Calculated properties

r²SCAN+rVV10//rev-vdW-DF2 predicts that the reaction Ru(C2H5)Cp(CO)2* → Ru(CH3CH)Cp(CO)2* + H* on Ru(0001) precovered with 10.1 O per nm² (1.59 nm² cell) (remark: the same calculation in rev-vdW-DF2 missed its lab check on clean surfaces' barriers; the barrier may be too high, as the path starts above the reactants' lowest state; any barrier to entering the layer is left out) has an apparent activation energy relative to the gas-phase reactant of -0.51 eV.
r²SCAN+rVV10//rev-vdW-DF2 gives the elementary step H2O* → OH* + H* on the Rh(111) surface precovered by 2.5 Me-amd nm⁻² (1.57 nm² cell, Me-amd: N,N'-dimethylacetamidinate) (remark: the same calculation in rev-vdW-DF2 missed its lab check on clean surfaces' barriers; any barrier to entering the layer is left out; the slab's lower magnetic state isn't used) an apparent activation energy relative to the gas-phase reactant of 0.16 eV.
rev-vdW-DF2 gives HCOOH(ads) → CHOH(ads) + O(ads) on Mo(321) at a (CH3)3CN precoverage of 3.0 nm⁻² (1.67 nm² cell) (remark: this method missed its lab check on clean surfaces' barriers; the layer has a lower arrangement that the search missed; counts from the reactant's rearranged layer; the search may have missed a lower arrangement of the layer; any barrier to entering the layer is left out) an apparent activation energy relative to the gas-phase reactant of -1.08 eV.
RPBE//rev-vdW-DF2 predicts that the reaction N2H4* → NH2NH* + H* on Ir(111) precovered with 2.9 CH2CHCH2 per nm² (1.03 nm² cell) (remark: any barrier to entering the layer is left out) has an apparent activation energy relative to the gas-phase reactant of 0.95 eV.
RPBE//rev-vdW-DF2 gives the reaction Ni(dmap)2* → Ni(dmap)* + dmap* on Al/Ni-terminated NiAl(110) precovered with 1.8 CH3CH(CH2)CH3 per nm² (1.64 nm² cell, dmap: 1-dimethylamino-2-propoxide) (remark: the path may rise further; any barrier to entering the layer is left out; only an estimate, as no saddle converged; DFT didn't follow the whole path) an apparent activation energy relative to the gas-phase reactant of 0.23 eV.